Calculated properties

At the HSE06@PBE level, a freestanding sheet of In2BrI [Amm2] (2-layer-thick film) (remark: doubtful) shows an ionization potential of 4.9 eV.
At the GGA-PBE level, a sheet of W3SeS5 (remark: doubtful) shows an ionization potential of 5.4 eV.
At the MS2 level, a freestanding sheet of γ-indium monoselenide (1 ML) shows an ionization potential of 6.2 eV.
At the r²SCAN level, the (010) surface plane of Tl3AsSe2S [Cm] (14.4 Å thick) shows an ionization potential of 4.8 eV.
According to LDA, a freestanding sheet of Bi2Sb2STeSe4 [Pm] (2-layer-thick film) (remark: doubtful) has an ionization potential of 5.7 eV.
According to HSEsol, the (010) surface of ScCu2InO4 [C2/m] (6.5 Å film) has an ionization potential of 5.4 eV.
According to vdW-DF-C09, the (11-20) surface plane of Mg3ZnO4 [R-3m] (6.0 Å thick) has an ionization potential of 4.6 eV.
According to LDA, a freestanding sheet of TiSn4S10 [C2/m] (1 ML) has an ionization potential of 6.6 eV.
At the GGA-PBEsol level, the (11-20) surface plane of InY2AlN4 [P3m1] (7.2 Å thick) shows an ionization potential of 3.8 eV.
At the optB88-vdW level, a freestanding sheet of ZrSSe [P3m1] (2-layer-thick film) (remark: doubtful) shows an ionization potential of 5.8 eV.
According to GGA-PBE, the (001) surface plane of calcium carbide [Cmcm] (9.5 Å thick) has an ionization potential of 2.2 eV.
According to HSE06+D3(BJ), the (11-20) surface plane of Cd2SSe [P3m1] (4.3 Å thick) has an ionization potential of 6.6 eV.
At the SCAN level, the (11-20) surface plane of Ga2AlAs3 [P3m1] (10.2 Å thick) shows an ionization potential of 5.3 eV.
At the GGA-PBE level, the (100) surface plane of InAlP2 [Pmn2_1] (4.0 Å thick) shows an ionization potential of 5.6 eV.
According to LDA, a (010) film of CaF2 (about 8 Å thick, with H for the outermost F) has an ionization potential of 5.5 eV.
According to WC, the (110) surface of zinc-blende SiGe [F-43m] (7.9 Å film, hydrogen-capped) has an ionization potential of 4.5 eV.